Relaxed structures from a DFT study of a Si dangling bond (backed by three Si) near the interface of Al2O3 on Si(001)

They can include metastable forms and reference structures, such as a clean host or a free molecule. Learned potentials proposed many of the starting structures, and made any amorphous part.

A reaction's end (Al54ClH4O93Si104, net moment 1 μB), relaxed in r2SCAN:
256
Lattice="10.8885 0 0 0 10.8885 0 0.0498 0.3116 31.9149" pbc="T T T"
O 1.473 4.255 0.047
O 9.906 1.818 0.098
O 4.083 7.071 0.126
Si 0.236 5.285 0.514
Si 5.145 5.889 0.534
Si 8.437 2.613 0.565
Si 6.066 10.428 0.61
Si 10.794 0.507 0.745
Si 2.576 3.193 0.7
Si 3.055 8.227 0.658
Si 7.778 8.773 0.732
Si 1.387 6.971 1.781
Si 6.832 6.958 1.849
Si 6.928 1.373 1.866
Si 9.583 4.2 1.916
Si 9.55 9.748 1.9
Si 1.483 1.599 2.04
Si 4.127 4.338 1.985
Si 4.28 9.682 1.966
Si 5.545 2.856 3.165
Si 8.234 5.619 3.2
Si 0.065 8.335 3.174
Si 2.881 0.182 3.265
Si 2.724 5.678 3.295
Si 5.559 8.293 3.347
Si 8.245 0.153 3.374
Si 0.03 2.897 3.364
Si 4.201 1.554 4.623
Si 6.879 4.237 4.562
Si 9.59 6.989 4.58
Si 1.445 9.689 4.561
Si 9.591 1.531 4.711
Si 1.41 4.285 4.663
Si 4.116 6.984 4.662
Si 6.897 9.659 4.704
Si 5.505 5.588 5.947
Si 0.096 0.143 5.974
Si 5.521 0.171 6.008
Si 2.796 2.896 5.973
Si 8.211 2.913 6.002
Si 0.045 5.641 5.992
Si 8.263 8.306 6.02
Si 2.769 8.353 5.991
Si 1.437 1.519 7.339
Si 4.153 4.25 7.33
Si 6.864 6.94 7.34
Si 9.625 9.689 7.349
Si 6.873 1.536 7.372
Si 9.581 4.268 7.354
Si 1.419 6.989 7.358
Si 4.133 9.699 7.353
Si 2.774 0.158 8.717
Si 8.258 0.162 8.704
Si 0.053 2.878 8.693
Si 5.494 2.902 8.705
Si 2.795 5.608 8.691
Si 8.223 5.607 8.722
Si 0.07 8.345 8.722
Si 5.502 8.32 8.694
Si 4.137 1.528 10.044
Si 1.42 4.246 10.038
Si 6.884 9.681 10.045
Si 9.592 1.522 10.097
Si 6.865 4.243 10.076
Si 4.153 6.955 10.075
Si 9.581 6.999 10.06
Si 1.411 9.693 10.102
Si 5.536 0.19 11.37
Si 2.758 2.861 11.394
Si 8.191 2.868 11.447
Si 0.056 5.626 11.375
Si 5.549 5.622 11.449
Si 2.775 8.306 11.427
Si 8.224 8.333 11.447
Si 0.044 0.152 11.484
Si 4.174 4.188 12.7
Si 9.552 4.303 12.715
Si 4.195 9.699 12.678
Si 1.416 1.532 12.817
Si 6.843 1.493 12.844
Si 1.392 6.944 12.788
Si 6.914 6.976 12.862
Si 9.532 9.693 12.859
Si 2.831 5.528 14.013
Si 10.85 2.95 14.064
Si 5.536 8.43 14.108
Si 2.864 11 14.067
Si 5.457 2.868 14.173
Si 8.28 5.578 14.236
Si 10.885 8.283 14.173
Si 8.158 0.154 14.284
Si 4.154 6.982 15.265
Si 1.45 4.2 15.368
Si 1.442 9.682 15.374
Si 9.502 1.667 15.528
Si 6.833 4.201 15.543
Si 4.104 1.48 15.566
Si 9.601 6.95 15.691
Si 6.77 9.688 15.724
Si 0.464 0.613 16.417
Si 2.162 2.292 16.576
Si 5.687 5.909 16.649
Si 2.674 8.145 16.624
Si 0.52 5.811 16.759
Si 7.973 8.103 17.034
Si 5.59 0.433 17.1
Si 7.954 2.729 17.05
O 1.575 7.022 17.166
O 6.851 6.907 17.293
O 6.962 1.385 17.513
H 0.15 0.324 17.845
H 4.889 5.364 17.764
O 3.599 8.726 17.801
O 2.189 2.359 18.238
O 0.424 5.038 18.199
O 8.518 8.753 18.402
O 8.291 3.349 18.479
O 5.187 0.372 18.735
Al 1.051 3.628 19.249
Al 1.605 0.849 19.28
O 1.494 10.024 19.274
Al 7.017 0.882 19.414
Al 3.736 8.265 19.458
O 8.778 0.606 19.601
O 2.493 4.672 19.589
O 5.438 7.618 19.595
O 0.338 2.049 19.684
Al 1.16 6.05 19.747
O 5.414 4.698 19.815
O 7.919 5.614 19.855
Al 8.644 9.634 19.94
Al 6.257 6.155 20.029
O 2.25 7.472 19.999
Al 7.628 3.776 20.147
O 10.69 7.209 20.086
O 6.576 2.294 20.313
O 6.903 10.16 20.32
Al 4.432 0.201 20.424
Al 0.857 8.78 20.354
O 2.887 1.043 20.502
Al 9.824 1.597 20.63
Al 3.901 4.426 20.566
O 0.265 4.685 20.566
Al 9.122 6.628 20.699
O 4.282 9.393 20.71
O 10.172 9.627 20.806
Al 6.026 8.704 20.979
O 8.079 8.105 21.087
O 9.066 3.129 21.159
O 4.131 3.029 21.613
O 6.104 6.614 21.781
O 5.23 0.725 21.926
Al 2.799 1.917 22.042
O 6.925 4.054 22.045
O 3.408 5.49 21.997
O 10.6 0.928 22.05
Al 5.845 2.497 22.065
Al 10.442 4.438 22.143
O 1.378 9.199 22.111
O 9.082 5.686 22.228
O 1.515 3.132 22.353
Al 10.641 10.028 22.52
O 6.22 9.135 22.746
Al 4.655 6.451 22.754
O 7.366 1.67 22.907
Al 8.209 8.44 22.891
Al 6.676 10.93 22.911
Al 8.327 3.117 22.966
Al 2.175 4.647 22.975
O 0.722 5.61 23.054
Al 7.219 5.567 23.091
O 9.996 8.294 23.183
O 8.367 10.218 23.227
O 2.156 0.908 23.311
O 3.987 7.944 23.265
O 10.07 3.177 23.441
Al 2.438 8.758 23.403
Al 0.424 1.816 23.501
O 7.644 7.139 23.949
O 5.276 2.724 23.955
O 5.486 5.552 23.988
Al 10.911 6.99 23.954
O 10.761 10.789 24.249
O 7.949 4.343 24.3
Al 4.982 9.18 24.271
O 2.986 4.115 24.424
O 5.754 10.828 24.51
O 1.477 7.837 24.582
Al 4.745 4.194 24.719
O 3.231 9.793 24.652
Al 9.131 10.483 24.827
Al 2.134 0.425 25.055
Al 5.04 1.412 25.069
O 1.021 2.05 25.275
O 10.245 6.172 25.362
Al 8.865 5.069 25.579
Al 7.367 7.663 25.631
O 3.417 1.561 25.69
O 5.681 8.278 25.659
O 8.474 9.062 25.672
Al 2.289 3.15 25.849
O 8.571 0.643 26.144
Al 1.982 8.39 26.224
O 7.7 6.09 26.43
O 1.474 10.179 26.407
O 5.818 2.029 26.545
O 4.473 4.329 26.498
O 1.827 4.898 26.535
O 9.862 4.228 26.792
O 3.457 7.397 26.766
Al 0.262 5.72 26.928
Al 7.321 1.376 27.085
Al 3.36 5.665 27.085
O 0.804 7.487 27.223
Al 8.194 9.731 27.348
Al 5.163 8.048 27.426
Al 4.688 2.847 27.69
O 2.714 2.875 27.742
O 7.236 8.262 27.709
Al 0.401 10.824 27.673
O 9.944 9.667 27.832
Al 9.675 2.925 27.915
O 6.88 10.85 28.015
O 7.948 2.628 28.096
O 10.706 1.531 28.18
Al 7.607 6.556 28.163
O 5.645 6.486 28.26
O 9.435 6.838 28.509
Al 10.612 8.116 28.494
O 4.611 9.309 28.451
O 0.506 5.182 28.691
O 4.347 1.298 28.79
Al 2.599 1.513 28.936
Al 1.879 4.145 28.923
O 3.313 5.218 28.87
O 1.746 10.88 28.915
O 5.615 3.7 28.98
Al 5.361 10.719 28.979
O 7.94 5.195 29.285
Al 5.016 5.333 29.421
Al 7.339 3.576 29.516
O 9.838 3.443 29.624
Al 9.794 5.348 29.597
O 1.561 2.646 29.897
O 0.455 8.598 29.935
Cl 8.8 0.298 30.195
Al 10.715 1.952 30.157
Al 1.378 9.921 30.387
H 6.956 0.311 30.553
O 5.981 10.988 30.763
O 5.54 5.517 31.038
O 0.578 0.471 31.154
O 7.588 3.173 31.177
O 10.273 5.943 31.156
O 2.71 9.532 31.372
H 3.41 2.86 31.525

A reaction's end (Al54ClH4O93Si104, net moment 1 μB), relaxed in r2SCAN:
256
Lattice="10.8885 0 0 0 10.8885 0 0.0498 0.3116 31.9149" pbc="T T T"
O 1.439 4.241 0.059
O 3.958 7.061 0.152
Si 8.356 2.587 0.546
Si 0.223 5.295 0.526
Si 5.065 5.914 0.541
Si 5.942 10.484 0.52
Si 10.675 0.441 0.676
Si 2.547 3.183 0.713
Si 2.998 8.256 0.741
Si 7.66 8.816 0.741
Si 1.341 6.967 1.826
Si 6.843 1.367 1.857
Si 9.542 4.175 1.875
Si 6.762 6.968 1.859
Si 9.475 9.719 1.916
Si 1.402 1.549 1.967
Si 4.08 4.341 2.004
Si 4.27 9.69 2.015
Si 5.492 2.852 3.175
Si 8.181 5.595 3.173
Si 10.891 8.319 3.197
Si 2.807 0.163 3.253
Si 10.87 2.865 3.327
Si 2.68 5.669 3.322
Si 8.176 0.159 3.369
Si 5.512 8.287 3.387
Si 4.13 1.544 4.613
Si 6.834 4.228 4.563
Si 9.527 6.963 4.58
Si 1.389 9.68 4.571
Si 9.544 1.518 4.699
Si 1.358 4.254 4.653
Si 4.078 6.969 4.685
Si 6.856 9.655 4.723
Si 0.045 0.136 5.979
Si 5.464 0.167 6.005
Si 2.746 2.884 5.979
Si 8.171 2.902 5.997
Si 5.468 5.574 5.962
Si 10.885 5.619 5.985
Si 2.724 8.346 5.997
Si 8.219 8.293 6.029
Si 1.391 1.508 7.345
Si 4.11 4.236 7.336
Si 6.828 1.528 7.367
Si 9.538 4.254 7.357
Si 6.822 6.931 7.352
Si 1.375 6.972 7.353
Si 4.09 9.691 7.359
Si 9.584 9.676 7.355
Si 2.733 0.149 8.723
Si 8.213 0.153 8.703
Si 0.013 2.869 8.7
Si 5.457 2.892 8.71
Si 2.756 5.599 8.693
Si 8.186 5.598 8.728
Si 0.035 8.332 8.724
Si 5.461 8.314 8.701
Si 4.102 1.518 10.049
Si 1.384 4.237 10.043
Si 9.552 1.511 10.1
Si 6.829 4.234 10.081
Si 4.115 6.945 10.08
Si 9.547 6.989 10.065
Si 1.376 9.681 10.107
Si 6.847 9.673 10.052
Si 5.502 0.183 11.377
Si 2.726 2.854 11.397
Si 0.025 5.619 11.382
Si 2.742 8.297 11.434
Si 10.899 0.143 11.487
Si 8.159 2.861 11.453
Si 5.516 5.616 11.454
Si 8.192 8.326 11.451
Si 4.144 4.18 12.705
Si 9.522 4.294 12.722
Si 4.165 9.69 12.685
Si 1.387 1.523 12.82
Si 1.362 6.936 12.796
Si 6.813 1.485 12.85
Si 6.886 6.969 12.867
Si 9.503 9.684 12.866
Si 2.804 5.521 14.02
Si 10.827 2.945 14.069
Si 5.511 8.425 14.114
Si 2.836 10.992 14.072
Si 5.43 2.863 14.178
Si 8.254 5.573 14.242
Si 10.859 8.278 14.183
Si 8.133 0.148 14.291
Si 4.13 6.976 15.269
Si 1.427 4.192 15.377
Si 1.417 9.678 15.384
Si 9.482 1.661 15.533
Si 6.806 4.196 15.549
Si 4.084 1.471 15.57
Si 9.581 6.941 15.701
Si 6.749 9.681 15.732
Si 0.44 0.608 16.432
Si 2.146 2.284 16.582
Si 2.657 8.142 16.628
Si 5.665 5.905 16.656
Si 0.505 5.806 16.771
Si 7.955 8.097 17.042
Si 5.577 0.431 17.107
Si 7.938 2.731 17.052
O 1.558 7.02 17.177
O 6.833 6.899 17.304
O 6.951 1.385 17.519
H 4.863 5.366 17.772
O 3.592 8.724 17.797
H 0.122 0.319 17.858
O 2.2 2.356 18.245
O 0.424 5.035 18.214
O 8.506 8.752 18.407
O 8.276 3.356 18.478
O 5.181 0.374 18.744
Al 1.615 0.856 19.294
Al 1.07 3.63 19.255
O 1.508 10.031 19.274
Al 7.019 0.889 19.417
Al 3.741 8.273 19.457
O 8.781 0.616 19.605
O 2.515 4.677 19.581
O 5.444 7.63 19.589
O 0.343 2.056 19.682
O 5.438 4.703 19.822
Al 1.173 6.053 19.753
O 7.932 5.627 19.858
Al 8.648 9.642 19.94
Al 6.27 6.17 20.021
O 2.259 7.479 20.003
O 10.701 7.211 20.091
Al 7.624 3.788 20.15
O 6.58 2.299 20.321
O 6.906 10.169 20.326
Al 4.437 0.203 20.432
Al 0.866 8.787 20.352
O 2.893 1.049 20.519
Al 9.831 1.609 20.63
Al 3.919 4.432 20.567
O 0.3 4.682 20.585
Al 9.131 6.642 20.704
O 4.288 9.396 20.715
O 10.18 9.636 20.801
Al 6.034 8.706 20.983
O 8.091 8.118 21.092
O 9.073 3.142 21.16
O 4.144 3.041 21.623
O 6.113 6.637 21.774
O 5.23 0.735 21.935
O 10.623 0.938 22.042
O 3.418 5.502 21.993
Al 2.826 1.912 22.066
Al 5.857 2.505 22.07
O 6.935 4.066 22.051
Al 10.447 4.445 22.149
O 1.391 9.222 22.105
O 9.094 5.698 22.232
O 1.538 3.118 22.38
Al 10.654 10.041 22.515
Al 4.662 6.473 22.745
O 6.233 9.143 22.747
O 7.377 1.675 22.906
Al 8.221 8.452 22.896
Al 6.681 10.936 22.913
Al 8.336 3.125 22.969
Al 2.186 4.651 22.971
O 0.732 5.61 23.058
Al 7.235 5.583 23.099
O 10.012 8.309 23.176
O 8.37 10.227 23.249
O 2.191 0.894 23.336
O 3.996 7.971 23.257
O 10.081 3.175 23.444
Al 2.442 8.778 23.402
Al 0.44 1.814 23.51
O 5.303 2.736 23.965
O 5.499 5.575 23.977
Al 10.918 6.997 23.951
O 7.668 7.153 23.959
O 10.769 10.826 24.244
O 7.962 4.351 24.304
Al 4.997 9.182 24.277
O 3.008 4.136 24.421
O 5.751 10.834 24.506
O 1.482 7.848 24.565
Al 4.767 4.212 24.706
O 3.218 9.76 24.725
Al 9.153 10.494 24.838
Al 2.163 0.452 25.09
Al 5.09 1.43 25.091
O 1.054 2.065 25.294
O 10.259 6.162 25.356
Al 8.881 5.062 25.591
O 5.724 8.292 25.64
O 3.462 1.584 25.702
Al 7.416 7.683 25.652
O 8.573 9.055 25.692
Al 2.328 3.172 25.85
O 8.578 0.619 26.188
Al 2.031 8.447 26.185
O 7.721 6.088 26.438
O 1.461 10.229 26.436
O 4.502 4.348 26.483
O 1.856 4.917 26.542
O 5.893 2.027 26.562
O 9.883 4.22 26.806
O 3.495 7.441 26.753
Al 0.284 5.752 26.919
Al 3.396 5.708 27.057
Al 7.369 1.375 27.177
O 0.836 7.52 27.163
Al 5.204 8.112 27.41
Al 8.249 9.756 27.363
O 7.272 8.283 27.647
O 2.748 2.896 27.738
Al 4.743 2.872 27.677
Al 0.43 10.86 27.74
O 9.963 9.716 27.946
Al 9.688 2.974 27.986
O 7.975 2.654 28.175
Al 7.634 6.589 28.164
O 7.068 10.89 28.214
O 10.631 1.516 28.331
O 5.674 6.546 28.259
O 4.699 9.443 28.362
O 9.49 6.846 28.452
Al 10.674 8.123 28.459
O 0.539 5.213 28.681
O 4.45 1.358 28.772
O 3.331 5.284 28.84
Al 2.721 1.543 28.95
Al 1.928 4.19 28.874
O 1.812 10.946 28.94
O 5.618 3.788 28.953
Al 5.478 10.758 29.131
O 7.978 5.238 29.301
Al 5.013 5.411 29.414
Al 7.301 3.646 29.525
Al 9.834 5.403 29.603
O 9.912 3.508 29.679
O 0.631 8.557 29.847
O 1.659 2.689 29.9
Al 10.86 2.07 30.17
H 5.537 8.382 30.335
Al 1.407 9.938 30.372
Cl 8.29 8.692 30.693
O 5.69 10.979 30.859
O 0.379 0.42 31.03
O 5.492 5.552 31.048
O 7.529 3.169 31.152
O 10.305 6.009 31.155
O 2.604 9.628 31.527
H 3.418 2.869 31.555
O 9.772 1.988 31.887

A reaction's end (Al54ClH4O93Si104, net moment 1 μB), relaxed in r2SCAN under constraints:
256
Lattice="10.8885 0 0 0 10.8885 0 0.0498 0.3116 31.9149" pbc="T T T"
O 1.431 4.23 0.07
O 4.057 7.104 0.109
Si 8.379 2.586 0.524
Si 0.222 5.296 0.524
Si 5.111 5.913 0.529
Si 10.721 0.456 0.678
Si 2.552 3.189 0.723
Si 3.035 8.245 0.697
Si 6.028 10.402 0.672
Si 7.707 8.803 0.99
Si 1.375 6.963 1.806
Si 6.884 1.384 1.856
Si 9.549 4.171 1.877
Si 6.766 6.924 1.922
Si 9.563 9.741 1.948
Si 1.418 1.563 1.99
Si 4.097 4.354 1.995
Si 4.258 9.657 2.04
Si 5.501 2.853 3.169
Si 8.2 5.57 3.206
Si 0.056 8.312 3.209
Si 2.818 0.164 3.265
Si 10.872 2.866 3.339
Si 2.695 5.668 3.323
Si 8.205 0.148 3.366
Si 5.51 8.257 3.419
Si 4.149 1.543 4.619
Si 6.844 4.211 4.582
Si 9.552 6.962 4.582
Si 1.413 9.678 4.592
Si 9.547 1.525 4.72
Si 1.366 4.257 4.654
Si 4.067 6.959 4.72
Si 6.866 9.652 4.716
Si 0.055 0.137 5.986
Si 5.483 0.164 6.011
Si 2.757 2.884 5.978
Si 8.18 2.901 6.024
Si 0.012 5.62 5.995
Si 5.475 5.564 5.973
Si 2.729 8.343 6.028
Si 8.233 8.293 6.025
Si 1.403 1.508 7.347
Si 4.118 4.229 7.345
Si 6.836 1.524 7.383
Si 9.549 4.26 7.367
Si 6.837 6.929 7.351
Si 1.378 6.972 7.373
Si 4.105 9.693 7.369
Si 9.593 9.674 7.359
Si 8.225 0.148 8.71
Si 2.744 0.15 8.728
Si 0.024 2.869 8.703
Si 5.464 2.889 8.72
Si 2.765 5.596 8.701
Si 8.197 5.602 8.736
Si 0.037 8.333 8.737
Si 5.477 8.311 8.704
Si 1.393 4.235 10.049
Si 4.11 1.516 10.057
Si 9.564 1.51 10.102
Si 6.838 4.234 10.085
Si 4.127 6.944 10.082
Si 9.552 6.99 10.077
Si 1.385 9.682 10.11
Si 6.858 9.67 10.058
Si 5.512 0.18 11.38
Si 2.734 2.853 11.403
Si 0.033 5.618 11.386
Si 2.752 8.296 11.434
Si 0.02 0.144 11.491
Si 8.169 2.859 11.453
Si 5.526 5.616 11.457
Si 8.199 8.326 11.46
Si 4.153 4.179 12.706
Si 9.531 4.293 12.723
Si 4.174 9.688 12.686
Si 1.395 1.522 12.824
Si 1.372 6.936 12.796
Si 6.824 1.484 12.85
Si 6.893 6.968 12.872
Si 9.512 9.685 12.869
Si 2.813 5.52 14.019
Si 10.835 2.944 14.071
Si 5.517 8.424 14.116
Si 2.844 10.99 14.073
Si 5.44 2.862 14.176
Si 8.263 5.572 14.242
Si 10.868 8.277 14.182
Si 8.143 0.149 14.293
Si 4.137 6.973 15.27
Si 1.436 4.193 15.376
Si 1.425 9.677 15.384
Si 9.491 1.661 15.533
Si 6.814 4.195 15.547
Si 4.094 1.47 15.566
Si 9.59 6.939 15.699
Si 6.757 9.681 15.73
Si 0.45 0.609 16.43
Si 2.156 2.284 16.578
Si 2.664 8.14 16.627
Si 5.673 5.903 16.655
Si 0.513 5.805 16.771
Si 7.947 2.732 17.048
Si 7.964 8.095 17.036
Si 5.585 0.431 17.102
O 1.565 7.02 17.179
O 6.843 6.897 17.299
O 6.96 1.385 17.513
H 4.874 5.364 17.772
O 3.604 8.724 17.791
H 0.136 0.321 17.858
O 2.213 2.355 18.239
O 0.432 5.031 18.213
O 8.516 8.751 18.4
O 8.283 3.356 18.475
O 5.188 0.379 18.737
Al 1.085 3.628 19.249
Al 1.625 0.853 19.285
O 1.524 10.028 19.264
Al 7.028 0.892 19.409
Al 3.751 8.274 19.45
O 8.79 0.618 19.595
O 2.53 4.676 19.571
O 5.453 7.628 19.58
O 0.354 2.056 19.675
Al 1.186 6.05 19.747
O 5.45 4.7 19.823
O 7.941 5.627 19.85
Al 8.656 9.644 19.93
Al 6.279 6.169 20.014
O 2.271 7.476 19.997
Al 7.632 3.79 20.145
O 10.711 7.206 20.082
O 6.592 2.299 20.319
Al 0.877 8.783 20.338
O 6.915 10.171 20.313
Al 4.448 0.205 20.423
O 2.904 1.051 20.509
Al 9.838 1.613 20.619
Al 3.928 4.43 20.564
O 0.322 4.677 20.586
Al 9.139 6.645 20.696
O 4.301 9.398 20.705
O 10.192 9.635 20.781
Al 6.045 8.706 20.971
O 8.099 8.12 21.082
O 9.08 3.145 21.152
O 4.157 3.039 21.621
O 6.123 6.637 21.766
O 5.24 0.736 21.928
O 10.629 0.937 22.028
O 3.423 5.495 21.994
Al 2.84 1.91 22.056
Al 5.868 2.506 22.066
O 6.945 4.066 22.053
Al 10.451 4.449 22.142
O 1.398 9.219 22.088
O 9.102 5.698 22.221
O 1.556 3.117 22.385
Al 10.665 10.038 22.493
Al 4.671 6.471 22.734
O 6.244 9.145 22.733
O 7.382 1.679 22.911
Al 8.232 8.449 22.89
Al 6.693 10.937 22.903
Al 8.345 3.128 22.97
Al 2.189 4.654 22.977
O 0.732 5.608 23.061
Al 7.245 5.582 23.097
O 3.994 7.972 23.219
O 10.023 8.305 23.159
O 8.387 10.232 23.218
O 2.195 0.889 23.316
O 10.091 3.173 23.43
Al 2.439 8.765 23.387
Al 0.452 1.818 23.489
O 7.685 7.145 23.95
O 5.304 2.738 23.97
O 5.506 5.574 23.966
Al 10.914 6.994 23.955
Al 4.997 9.18 24.239
O 10.794 10.82 24.226
O 7.979 4.355 24.308
O 3.002 4.16 24.446
O 5.755 10.83 24.494
O 1.483 7.841 24.559
Al 4.772 4.218 24.703
O 3.216 9.75 24.705
Al 9.174 10.491 24.803
Al 2.15 0.434 25.064
Al 5.08 1.419 25.079
O 1.051 2.058 25.284
O 10.268 6.171 25.373
Al 8.877 5.077 25.611
Al 7.423 7.679 25.645
O 5.712 8.262 25.571
O 8.61 9.046 25.64
O 3.45 1.563 25.671
Al 2.334 3.145 25.843
O 8.574 0.605 26.158
Al 2.041 8.445 26.173
O 1.467 10.225 26.425
O 4.529 4.352 26.48
O 7.718 6.09 26.46
O 5.865 1.991 26.578
O 1.851 4.867 26.631
O 3.5 7.418 26.711
O 9.895 4.222 26.81
Al 3.413 5.698 27.05
Al 0.256 5.779 26.965
Al 7.38 1.379 27.145
O 0.868 7.537 27.188
Al 5.207 8.092 27.337
Al 8.263 9.758 27.301
O 7.249 8.301 27.51
O 2.823 2.855 27.726
Al 4.762 2.893 27.686
Al 0.441 10.86 27.727
O 9.963 9.724 27.921
Al 9.697 2.975 27.98
O 7.984 2.648 28.15
Al 7.637 6.655 28.212
O 7.073 10.889 28.18
O 10.645 1.518 28.321
O 5.673 6.572 28.26
O 4.675 9.437 28.261
O 9.536 6.817 28.376
Al 10.667 8.139 28.462
O 0.546 5.222 28.715
Al 1.942 4.197 28.788
O 3.357 5.275 28.828
O 4.482 1.353 28.881
O 5.645 3.793 28.947
O 1.829 10.941 28.927
Al 2.735 1.542 28.966
Al 5.461 10.741 28.987
O 8.004 5.235 29.281
Al 5.036 5.42 29.408
Al 7.331 3.653 29.507
Al 9.839 5.406 29.601
O 9.908 3.502 29.675
O 1.67 2.712 29.857
O 0.558 8.596 29.884
Al 10.882 2.085 30.162
Cl 7.658 8.22 30.345
Al 1.413 9.946 30.368
H 6.49 9.729 30.662
O 5.903 10.55 30.804
O 0.435 0.453 31.031
O 5.509 5.517 31.047
O 7.54 3.126 31.126
O 10.297 6.013 31.158
O 2.661 9.611 31.468
H 3.404 2.855 31.56
O 9.796 1.986 31.882
